At the rev-vdW-DF2 level, the elementary step CH3CH(CH3)OH* → CH3CH(CH2)OH* + H* over Ru(0001) in the presence of 1.3 adsorbed PhEt molecules per nm² (1.59 nm² cell, PhEt: ethylbenzene) (remark: this method missed its lab check on clean surfaces' barriers; the clean surface's cell may differ in width) shows a ΔΔE_TS (covered − clean, each vs. gas phase) of 0.25 eV.
At the GGA-PBEsol level, the band of the O-H stretch of hydrogen-bonded OH bonded to Si (one mode per cell) at the reacting site after the step In-O-H* + HfCl4 → In-O-HfCl3* + HCl (earlier: InMe3 binds at O-H and loses Me as CH4, then H2O replaces the grafted group's Me with OH, releasing CH4 (twice)) on α-cristobalite SiO2(101) with 4.9 single silanols per nm² (1.6 nm² cell) (remark: another conformer than in r2SCAN+rVV10; the product may have lower forms) shows an avg. bond length (stretching bonds) of 1.015 Å.
According to HSE06 ΔSCF on r²SCAN+rVV10 geometries, an F atom (in F5W; bonded to W; accepting 2 H bonds from O; one of 5 alike) of reacted WF6 (split into F5OW (with O from the slab, with no bond to the surface) and F (on Mg)) on hydroxylated MgO(111), with 13.1 bridging OH per nm² (coverage 1.09 per nm²) (remark: not checked against measurements; other products may be lower) has a ΔBE(F 1s) vs. F bonded to W in WF6(g) of -5.58 eV.
According to GGA-PBEsol, interfacial diffusion of N at the Ir(111)/α-Al2O3(0001) coincidence interface with Al termination (domain-matched at 3:1 surface unit cells, 30° twist, Al2O3 carrying strains of -1.1% and -1.1%) (remark: the same calculation in r2SCAN missed its lab check; an idealized interface; the cell's two interfaces act on each other across the thin layer) has a relative stability of substitutional N (energy above the lowest-energy N state there) of 0.66 eV and an energy penalty for interstitial occupancy by N relative to its most stable state there of 0.00 eV.